DFT results

Task: estimate the HSE06 result for tetragonal V2ThSrO8 (I-4m2, no. 119).
Answer: theoretical band gap Eg 4.57 eV